H-covered Si(001)-2×1, reaction GeH3SiH3(g) + H* → GeH3* + SiH4(g) (exchange with a surface group; the molecule's Ge atom gives one of its own H atoms to the leaving group, and takes the surface's) at a surface Ge atom next to Ge, 2.36 nm² cell / transition-state theory on RPBE//r2SCAN+rVV10 (remark: not checked against measurements) / log10 of the rate of crossing the barrier in s⁻¹ (from the gas at 1 Torr, per free site, 400 °C) -9.8 / log10 of the rate of crossing the barrier in s⁻¹ (from the gas at 1 Torr, per free site, 600 °C) -6.8 / log10 of the rate of crossing the barrier in s⁻¹ (from the gas at 1 Torr, per free site, 800 °C) -5.0 / log10 of the rate of crossing the barrier in s⁻¹ (from the gas at 1 Torr, per free site, 1000 °C) -3.6
amorphous SiO₂ surface with 1.4 free OH/nm², etch step (*O)3SiF + HF(g) → (*O)2SiF2 + *OH (HF breaking the Si-O back bond), Si site, starting coordination 1 F (1.58 Å) + 3 O (1.62, 1.64, 1.66 Å), rupture of the 1.66 Å bond, lateral cell area 1.45 nm² / transition-state theory on HSE06-D3(BJ)//r2SCAN+rVV10 with a CCSD(T) cluster correction (remark: r2SCAN+rVV10 missed its lab check on barriers; one patch of a glass that a learned potential made; one site of one small amorphous model; the surface is metastable, as it has a lower form) / log10 of the rate of crossing the barrier in s⁻¹ (from the gas at 1 Torr, per free site, 25 °C) -7.6 / log10 of the rate of crossing the barrier in s⁻¹ (from the gas at 1 Torr, per free site, 250 °C) -3.3 / log10 of the rate of crossing the barrier in s⁻¹ (from the gas at 1 Torr, per free site, 600 °C) -1.0 / log10 of the rate constant of crossing the barrier in s⁻¹ (from the adsorbed state, 25 °C) -3.9 / log10 of the rate constant of crossing the barrier in s⁻¹ (from the adsorbed state, 250 °C) 2.9 / log10 of the rate constant of crossing the barrier in s⁻¹ (from the adsorbed state, 600 °C) 6.5
GaN(0001)-(2×2):H with N adatoms, reaction CH3(g) + H* → CH4(g) (abstraction by a radical) at a surface N adatom, surface supercell of 1.05 nm² / transition-state theory on ωB97M-V//r2SCAN+rVV10 (remark: r2SCAN+rVV10 missed its lab check on barriers; a higher saddle may lie on the way; the barrier may be largely the molecule's release from another site) / log10 of the rate of crossing the barrier in s⁻¹ (from the gas at 1 Torr, per free site, 700 °C) 0.8 / log10 of the rate of crossing the barrier in s⁻¹ (from the gas at 1 Torr, per free site, 900 °C) 1.4 / log10 of the rate of crossing the barrier in s⁻¹ (from the gas at 1 Torr, per free site, 1100 °C) 1.9
bromine-passivated Si(100)-2×1 surface with one bromine atom on each dimer atom, etch step (*Si)2(*SiBr)SiBr + HCl(g) → (*Si)2SiBrCl + *SiHBr (HCl breaking the Si-Si dimer bond), in-plane cell area of 1.18 nm² / transition-state theory on HSE06-D3(BJ)//r2SCAN+rVV10 with a ωB97M-V cluster correction (remark: r2SCAN+rVV10 missed its lab check on barriers) / log10 of the rate of crossing the barrier in s⁻¹ (from the gas at 1 Torr, per free site, 25 °C) -32.4 / log10 of the rate of crossing the barrier in s⁻¹ (from the gas at 1 Torr, per free site, 250 °C) -17.4 / log10 of the rate of crossing the barrier in s⁻¹ (from the gas at 1 Torr, per free site, 600 °C) -9.2 / log10 of the rate constant of crossing the barrier in s⁻¹ (from the adsorbed state, 25 °C) -27.3 / log10 of the rate constant of crossing the barrier in s⁻¹ (from the adsorbed state, 250 °C) -11.2
β-Si3N4(0001) with 6.0 NH2 and 6.0 NH per nm², etch step (*N)2(*NH)Si(NH2) + COF2(g) → (*N)2(*NH)SiF + NH2(COF)(g) (COF2 replacing NH2), 1.50 nm² cell / transition-state theory on r2SCAN+rVV10 (remark: this method missed its lab check on barriers; a barrierless path may exist) / log10 of the rate of crossing the barrier in s⁻¹ (from the gas at 1 Torr, per free site, 25 °C) -0.9 / log10 of the rate of crossing the barrier in s⁻¹ (from the gas at 1 Torr, per free site, 250 °C) -0.4 / log10 of the rate of crossing the barrier in s⁻¹ (from the gas at 1 Torr, per free site, 600 °C) -0.1 / log10 of the rate constant of crossing the barrier in s⁻¹ (from the adsorbed state, 25 °C) 1.9 / log10 of the rate constant of crossing the barrier in s⁻¹ (from the adsorbed state, 250 °C) 6.4 / log10 of the rate constant of crossing the barrier in s⁻¹ (from the adsorbed state, 600 °C) 8.8
bare Si(001)-2×1 surface, reaction Si2H6(g) → Si2H5* + H* (dissociative adsorption; Si2H5 goes to the C atom and H to the Si atom) at the two atoms of one dimer (bare Si and bare C), surface supercell of 2.36 nm² / transition-state theory on rev-vdW-DF2//r2SCAN+rVV10 (remark: r2SCAN+rVV10 missed its lab check on barriers) / log10 of the rate of crossing the barrier in s⁻¹ (from the gas at 1 Torr, per free site, 400 °C) 3.5 / log10 of the rate of crossing the barrier in s⁻¹ (from the gas at 1 Torr, per free site, 600 °C) 3.1 / log10 of the rate of crossing the barrier in s⁻¹ (from the gas at 1 Torr, per free site, 800 °C) 3.0 / log10 of the rate of crossing the barrier in s⁻¹ (from the gas at 1 Torr, per free site, 1000 °C) 2.9 / log10 of the rate constant of crossing the barrier in s⁻¹ (from the adsorbed state, 400 °C) 11.4 / log10 of the rate constant of crossing the barrier in s⁻¹ (from the adsorbed state, 600 °C) 11.5
hydrogen-passivated (2×1) reconstruction of the silicon (001) surface, outside the reaction site, reaction Si2H6(g) → SiH3* + SiH3* (dissociative adsorption; SiH3 goes to the P atom and SiH3 to the Si atom) at the two atoms of one dimer (bare Si and bare P), surface supercell of 2.36 nm² / transition-state theory on rev-vdW-DF2//r2SCAN+rVV10 (remark: r2SCAN+rVV10 missed its lab check on barriers) / log10 of the rate of crossing the barrier in s⁻¹ (from the gas at 1 Torr, per free site, 400 °C) 1.4 / log10 of the rate of crossing the barrier in s⁻¹ (from the gas at 1 Torr, per free site, 600 °C) 1.8 / log10 of the rate of crossing the barrier in s⁻¹ (from the gas at 1 Torr, per free site, 800 °C) 2.0 / log10 of the rate of crossing the barrier in s⁻¹ (from the gas at 1 Torr, per free site, 1000 °C) 2.2 / log10 of the rate constant of crossing the barrier in s⁻¹ (from the adsorbed state, 400 °C) 8.9 / log10 of the rate constant of crossing the barrier in s⁻¹ (from the adsorbed state, 600 °C) 9.8
bare α-MoO3(010), ligand transfer O* + BBr3 → O-BBr2* + Br*, which hands Br to a top Mo atom (originally bonded to 6 O), 1.29 nm² cell / transition-state theory on RPBE//r2SCAN+rVV10 (remark: not checked against measurements; a higher saddle may lie on the way; the saddle covers only a later part of the step; the slab may be too thin) / log10 of the rate of crossing the barrier in s⁻¹ (from the gas at 1 Torr, per free site, 150 °C) -18.1 / log10 of the rate of crossing the barrier in s⁻¹ (from the gas at 1 Torr, per free site, 250 °C) -14.6 / log10 of the rate of crossing the barrier in s⁻¹ (from the gas at 1 Torr, per free site, 350 °C) -12.2
HfO₂(001) (monoclinic phase, bare surface), etch step CH3F(g) → CH3 (on 1 O) + F (on 2 Hf) (CH3F breaking its C-F bond), cell area 1.06 nm² / transition-state theory on RPBE//r2SCAN+rVV10 (remark: not checked against measurements; the surface is metastable, as it has a lower form) / log10 of the rate of crossing the barrier in s⁻¹ (from the gas at 1 Torr, per free site, 250 °C) -10.0 / log10 of the rate of crossing the barrier in s⁻¹ (from the gas at 1 Torr, per free site, 600 °C) -5.1
clean wurtzite ZnO(101̄0) surface, etch step CF4(g) → CF3 (on 1 O) + F (on 2 Zn) (CF4 breaking its C-F bond), in-plane cell area of 1.34 nm² / transition-state theory on HSE06-D3(BJ)//r2SCAN+rVV10 (remark: not checked against measurements) / log10 of the rate of crossing the barrier in s⁻¹ (from the gas at 1 Torr, per free site, 25 °C) -36.7 / log10 of the rate of crossing the barrier in s⁻¹ (from the gas at 1 Torr, per free site, 250 °C) -20.0 / log10 of the rate of crossing the barrier in s⁻¹ (from the gas at 1 Torr, per free site, 600 °C) -10.9 / log10 of the rate constant of crossing the barrier in s⁻¹ (from the adsorbed state, 25 °C) -29.9 / log10 of the rate constant of crossing the barrier in s⁻¹ (from the adsorbed state, 250 °C) -11.9
otherwise H-covered Ge(110), reaction AsCl3(g) → AsCl2* + Cl* (dissociative adsorption) at two bonded surface atoms (bare Ge and bare Ge), 1.36 nm² cell / transition-state theory on RPBE//r2SCAN+rVV10 (remark: r2SCAN+rVV10 missed its lab check on barriers) / log10 of the rate of crossing the barrier in s⁻¹ (from the gas at 1 Torr, per free site, 300 °C) -2.3 / log10 of the rate of crossing the barrier in s⁻¹ (from the gas at 1 Torr, per free site, 400 °C) -1.8 / log10 of the rate of crossing the barrier in s⁻¹ (from the gas at 1 Torr, per free site, 500 °C) -1.3
bare Ge(001)-2×1 surface, reaction PH3(g) → PH2* + H* (dissociative adsorption; PH2 goes to the Ga atom and H to the Ge atom) at the two atoms of one dimer (bare Ge and bare Ga), surface supercell of 2.56 nm² / transition-state theory on rev-vdW-DF2//r2SCAN+rVV10 (remark: r2SCAN+rVV10 missed its lab check on barriers) / log10 of the rate of crossing the barrier in s⁻¹ (from the gas at 1 Torr, per free site, 300 °C) -0.2 / log10 of the rate of crossing the barrier in s⁻¹ (from the gas at 1 Torr, per free site, 400 °C) 0.2 / log10 of the rate of crossing the barrier in s⁻¹ (from the gas at 1 Torr, per free site, 500 °C) 0.5